Calculated properties

cubic iridium (Ir) (Fm3̄m), step running along the [11̄2] direction on the (110) facet, non-reconstructed (7 5 1̄) vicinal slab, 1 ML step height, 6.6 Å terrace width by RPBE on rescaled PBEsol geometries (remark: the same calculation in r2SCAN+rVV10 missed its lab check) → E_step per period along the step 202 meV, E_step per unit length 42.5 meV/Å
cubic titanium nitride (TiN) (Fm3̄m), type-B close-packed step edge with a triangular microfacet on the Ti-terminated (111) face, (331) vicinal surface, unreconstructed, single-layer step, terrace 6.0 Å, lowest-energy edge termination in PBEsol at midway chemical potentials, lowest-coordinated atom Ti with 3 neighbours, nonstoichiometric with +0.67 N per period w.r.t. bulk and terraces by PBEsol (remark: the same calculation in r2SCAN+rVV10 missed its lab check; the unreconstructed terrace may be unstable against steps) → step formation energy per period at chemical potentials midway between the elemental limits -451 meV, formation energy per unit length of step edge (chemical potentials centered between the pure-element bounds) -151.6 meV/Å, titanium-rich step-edge formation energy per repeat (μ_Ti at its pure-element value) 844 meV, nitrogen-rich step-edge formation energy per repeat (μ_N at its pure-element value) -1747 meV
Pt (Fm-3m), A step (close-packed, with a square microfacet) on the (111) surface, unreconstructed, one layer high, from the vicinal (335) surface with terraces 8.8 Å wide by LDA on rescaled PBEsol geometries (remark: the same calculation in r2SCAN+rVV10 missed its lab check) → E_step per period along the step 406 meV, E_step per unit length 147.3 meV/Å
W (Im-3m), step along [-111] on the (211) surface, unreconstructed, one layer high, from the vicinal (734) surface with terraces 15.6 Å wide by r2SCAN+rVV10 on rescaled PBEsol geometries (remark: this method missed its lab check; not converged with the slab's thickness or the k-mesh) → E_step per period along the step 214 meV, E_step per unit length 77.9 meV/Å